Mo
functional: WC
density of states within about 0.2 eV of the Fermi level: 0.640 states/eV per atom
mean Fermi velocity: 7.741 10⁵ m/s

FeS(001) (#62), t_film = 5.6 Å
functional: DFT-PBE
remark: doubtful
density of states within about 0.2 eV of the Fermi level: 0.517 states/eV per atom

SnSiGe2 (R3m)
functional: DFT (r2SCAN)
remark: doubtful
density of states within about 0.2 eV of the Fermi level: 0.022 states/eV per atom

TiNbSi4 (Amm2), (010) surface, 3.6 Å film
functional: DFT-PBE
density of states within about 0.2 eV of the Fermi level: 0.980 states/eV per atom

ZnTi4As4Se(001) (#139), t_film = 10.1 Å
functional: DFT-PBEsol
density of states within about 0.2 eV of the Fermi level: 0.742 states/eV per atom

PtSeTe (#156), 2D sheet, 4-layer
functional: DFT-PBE
density of states within about 0.2 eV of the Fermi level: 0.299 states/eV per atom

AgPbSn (Fmmm), (110) surface, 9.9 Å film
functional: DFT (LDA)
remark: doubtful
density of states within about 0.2 eV of the Fermi level: 0.452 states/eV per atom

delafossite PdCoO2(11-20) (#166), t_film = 4.3 Å
functional: DFT-PBE
density of states within about 0.2 eV of the Fermi level: 0.894 states/eV per atom

Mo2ReS3Se3 (#8)
functional: optB88-vdW
density of states within about 0.2 eV of the Fermi level: 0.466 states/eV per atom

MgSc2Al, (110) slab, thickness ~7 Å, Cd replacing the outermost Mg atoms
functional: DFT-PBE
density of states within about 0.2 eV of the Fermi level: 1.079 states/eV per atom

TaWS4 (Cm), sheet, 2 layers
functional: optB88-vdW
density of states within about 0.2 eV of the Fermi level: 0.430 states/eV per atom

CuAl (P4/mmm)
functional: DFT (r2SCAN)
density of states within about 0.2 eV of the Fermi level: 0.324 states/eV per atom

Zr2Fe (I4/mcm), (101) surface, 6.3 Å film
functional: DFT-PBEsol
density of states within about 0.2 eV of the Fermi level: 1.330 states/eV per atom

TiPdSi2 (P21/m), (010) surface, 5.3 Å film
functional: DFT-PBE
density of states within about 0.2 eV of the Fermi level: 0.645 states/eV per atom

pyrite-type PtSb2 (Pa-3), (001) surface, 9.8 Å film
functional: DFT (LDA)
density of states within about 0.2 eV of the Fermi level: 0.382 states/eV per atom

NaAu2CdGe2(100) (#44), t_film = 8.6 Å
functional: DFT-PBE
remark: doubtful
density of states within about 0.2 eV of the Fermi level: 0.327 states/eV per atom

ZnAg3(0001) (#194), t_film = 11.6 Å
functional: r2SCAN+D4
remark: doubtful
density of states within about 0.2 eV of the Fermi level: 0.327 states/eV per atom

Au2Cu(0001) (#164), t_film = 6.6 Å
functional: DFT-PBE
density of states within about 0.2 eV of the Fermi level: 0.314 states/eV per atom

Sc2Al (P63/mmc)
functional: rev-vdW-DF2
density of states within about 0.2 eV of the Fermi level: 1.256 states/eV per atom

Ta2W3(010) (#69), t_film = 6.8 Å
functional: DFT-PBEsol
density of states within about 0.2 eV of the Fermi level: 0.958 states/eV per atom

CrB-type CaSi(001) (#63), t_film = 9.7 Å
functional: DFT (LDA)
remark: doubtful
density of states within about 0.2 eV of the Fermi level: 0.266 states/eV per atom

CoNiGe2(010) (#26), t_film = 11.9 Å
functional: rev-vdW-DF2
density of states within about 0.2 eV of the Fermi level: 0.400 states/eV per atom

HfZrTiN3(010) (#44), t_film = 9.0 Å
functional: DFT-PBE
density of states within about 0.2 eV of the Fermi level: 0.472 states/eV per atom

HfTaSi (Amm2)
functional: DFT-PBEsol
density of states within about 0.2 eV of the Fermi level: 0.710 states/eV per atom